Computed values

We ran HISS on CaCO3-IIIb (P-1) and found that its calculated bandgap is 8.00 eV.